formula, system, theory, remark, "pre-modification mean ICOHP of the Cu-Cu back bonds that survive, at surface Cu that becomes bonded to 1 added Cl [eV]", "mean ICOHP of the intact Cu–Cu back bonds after modification, for surface Cu bonded to 1 added Cl [eV]"
"initially bare Cu(111), after adsorbing 4.6 Cl per nm²", 0.66 nm² cell, r2SCAN+rVV10, from a provisional projection, -0.86, -0.80